crystal; symmetry; case; method; result
CsCl-type CdAg; -; uniaxial strain ε = +2.4% along [111]; MS2; "N(E) within ~0.2 eV of EF 0.252 states/eV per atom; Fermi velocity averaged over the Fermi surface 15.23 10⁵ m/s"
TiNbN2; #160; -; DFT (PBEsol); "mass density 5.634 g/cc; average nearest-neighbor distance 1.984 Å; lattice parameter a 3.253 Å; c lattice constant 16.28 Å; ⟨d⟩ from the Nb site to its 4 NNs 2.049 Å"